DFT results

- BiSb5Te9 [Cm], sheet, 2 layers: PBE+D3(BJ) E_vac − E_CBM 4.30 eV
- TiO2 [P3_121, No. 152], (10-11) surface plane, 3.9 Å thick: DFT-HSE06 E_vac − E_CBM 4.40 eV [observed: TiO2 (phase not stated): electron affinity = 3.9 eV]
- β-ZrNCl, 2D slab, 1L: DFT-r2SCAN E_vac − E_CBM 4.75 eV
- 1T-PtSSe, 2D slab, 3 monolayers: DFT-r2SCAN (remark: doubtful) E_vac − E_CBM 5.78 eV
- SiO2, film with its surfaces parallel to the (110) planes, ~11 Å thick: DFT-PBE E_vac − E_CBM 3.60 eV
- GaAlN2 [Pmn21], (100) surface, 4.7 Å film: HSE06@PBE E_vac − E_CBM 3.44 eV
- AlGa5Se3S3, 2D slab: DFT-PBEsol (remark: doubtful) E_vac − E_CBM 3.72 eV
- ordered Hg0.8Zn0.2Se [R3m, No. 160], (11-20) surface plane, 8.5 Å thick: RPBE E_vac − E_CBM 4.05 eV
- hexagonal Na3Sb, (0001) surface plane, 4.7 Å thick: DFT-PBEsol E_vac − E_CBM 2.16 eV [observed: Na3Sb (P63/mmc): electron affinity = 2.1 eV]
- Sc2AlN3 [Immm, No. 71], (010) surface plane, 8.9 Å thick: DFT-PBEsol E_vac − E_CBM 3.31 eV
- ordered Ga0.8Al0.2N [I-4, No. 82], (100) surface plane, 3.5 Å thick: HSE06@PBE E_vac − E_CBM 4.09 eV
- LiC [Immm, No. 71], (010) surface plane, 21.7 Å thick: PBEsol+D3 E_vac − E_CBM 3.57 eV
- Ga3PAsSb [P3m1, No. 156], (11-20) surface plane, 8.2 Å thick: WC E_vac − E_CBM 3.98 eV
- ordered Cs0.5Li0.5Br [P4/nmm, No. 129], (100) surface plane, 15.7 Å thick: PBE+D3 E_vac − E_CBM 1.83 eV
- TaNbO5 [Pmn2_1, No. 31], (100) surface plane, 5.8 Å thick: DFT-PBE E_vac − E_CBM 3.88 eV
- ordered Mg0.5Zn0.5O [R-3m, No. 166], (11-20) surface plane, 6.0 Å thick: DFT-PBE E_vac − E_CBM 3.89 eV
- CuPt-ordered In0.5Ga0.5As, (11-20) surface plane, 4.2 Å thick: PW91 E_vac − E_CBM 3.64 eV
- ordered Hf0.5Zr0.5S2 [C2/m, No. 12], 2D slab, 2 monolayers: PBE0@PBE E_vac − E_CBM 4.60 eV
- corundum-type Ga2O3, (0001) surface plane, 6.8 Å thick: PBE+D3(BJ) E_vac − E_CBM 4.23 eV [observed: Ga2O3 (C2/m): electron affinity = 4 eV (approximate)]
- GeBiSbTe4 [R3m, No. 160], 2D slab, 1L: rev-vdW-DF2 (remark: doubtful) E_vac − E_CBM 5.02 eV
- HfZrN2Cl2 [R3m], sheet, 1 layer: DFT-PBEsol (remark: doubtful) E_vac − E_CBM 4.83 eV
- ordered Sc0.5Al0.5N [P4/mmm, No. 123], (110) surface plane, 8.7 Å thick: DFT-PBE E_vac − E_CBM 2.24 eV
- GeSiN2O [Cm], (010) surface, 9.0 Å film: PBE+D3 E_vac − E_CBM 4.69 eV
- Ta2O5 [Cmmm, No. 65], (010) surface plane, 19.7 Å thick: DFT-PBE E_vac − E_CBM 4.61 eV [observed: Ta2O5 (phase not stated): electron affinity = 3.3 eV]